Simulation summary

We ran r2SCAN on a-W$_{70}$N$_{30}$ (remark: a learned potential made the glass; not converged) and found that its 300 K thermopower is -3.0 uV/K.